DFT results

| Formula | Case | Theory | Remark | Shortest bond from adsorbate Al to surface Rh [Å] | Shortest bond from adsorbate Al to surface Al [Å] | Shortest bond from adsorbate C to surface Rh [Å] | Shortest bond from adsorbate H to surface Rh [Å] | Longest Al-C bond length within the adsorbate [Å] |
|---|---|---|---|---|---|---|---|---|
| AlH(CH3)2 adsorbed on Al/Rh-terminated RhAl(110) precovered with 5.9 Cl per nm² | 1.01 nm² cell | rev-vdW-DF2 | a bond is so stretched that an adsorbate may be little more than its pieces; the layer rearranges into a higher form than its reference, and a lower one may exist; it may split as it lands | 2.58 | 2.87 | 2.29 | 1.64 | 2.22 |